At the r2SCAN meta-GGA level, NaY(PO₄)F (C2/m, #12) shows a bulk over shear modulus of 2.24, a longitudinal sound speed of 6.83 km/s, a transverse sound speed of 3.61 km/s, a mean sound speed of 4.04 km/s, a Debye temperature of 525 K and a minimum lattice thermal conductivity of 1.5 W/(m K). At the r2SCAN meta-GGA level, Ti2Mo4Ga3C3 (C2/c) shows a resistivity times mean free path along worst axis of 32.8 ×10⁻¹⁶ Ω m². According to r²SCAN shifted to the HSE06 gap, Cs₂Sb₂OF₁₀ (P2/c, #13) has a refractive index at long wavelengths of 1.48, an electronic permittivity of 2.19, a refractive index at 589 nm of 1.49, a birefringence at long wavelengths of 0.015, a birefringence at 589 nm of 0.016 and a Abbe number of 78. At the r2SCAN meta-GGA level, TiNiPt6 (P4/mmm) shows a net magnetic moment of 0.0 μB per atom. According to r²SCAN+rVV10, Sr₆SbAs₂P (P2₁/c, #14) has an electron density of states mass of 0.22 m_e, an effective density of conduction states at 300 K of 2.5e+18 per cm³, a distance to the next conduction band of 0.38 eV, a hole mass of 2.9 m_e, a hole density of states mass of 4.9 m_e and an effective density of valence states at 300 K of 2.7e+20 per cm³. According to r2SCAN meta-GGA, Au₄ZnIn (Imma, #74) has a mean Bader charge (Au) of -0.36 e, a mean Bader charge (Zn) of 0.70 e and a mean Bader charge (In) of 0.75 e. At the r2SCAN meta-GGA level, Sr5Pd2 (C2/c) shows a resistivity times mean free path along worst axis of 55.7 ×10⁻¹⁶ Ω m². At the r²SCAN+rVV10 level, Sr8Bi5I (I-4) shows a bulk over shear modulus of 1.59, a longitudinal sound speed of 3.08 km/s, a transverse sound speed of 1.80 km/s, a mean sound speed of 2.00 km/s, a Debye temperature of 179 K and a minimum lattice thermal conductivity of 0.33 W/(m K).